{"compound": "orthorhombic Pt4Ag4MgPb3", "space_group": "Pmm2", "method": "MACE-MPA-0 (machine-learned potential)", "remark": "doubtful: the cell and its end members may not have kept one structure", "mixing energy relative to PtAgPb and PtAgMg in the Imma structure [meV per atom]": 4.767}
{"compound": "orthorhombic Pt2Ag2MgPb", "space_group": "Imm2", "method": "LAK", "remark": "doubtful: it includes the strain energy of another functional's geometry", "mixing energy relative to PtAgPb and PtAgMg in the Imma structure [meV per atom]": 23.80}